Calculated properties

| compound | symmetry | case | method | remark | volume [Å³ per atom] |
|---|---|---|---|---|---|
| Sn4Sr2SbAs3 | Cm | - | DFT-PBEsol | - | 28.2 |
| Al4InAsPSb3 | Cm | - | DFT-HSE06 | - | 26.9 |
| ZnMgGeS4 | I-4 | +1.2% uniaxial strain along [110] | PET-OMat-S+D3(BJ) (machine-learned potential) | - | 21.2 |
| Ta4Au | I4/m | -1% biaxial strain in the (110) plane | HISS | - | 17.7 |
| mercury zinc telluride (HgZn4Te5) | I-4m2 | at 2 GPa | TM | doubtful: the cell isn't fully relaxed | 28.1 |
| lithium niobium bismuth oxide (Li2NbBiO6) | R-3 | - | DFT-r2SCAN | - | 11.2 |
| B7NAs6 | R3 | - | GFN1-xTB (tight binding) | - | 11.8 |
| CsPdO6Br | P312 | - | DFT-PBEsol | - | 16.3 |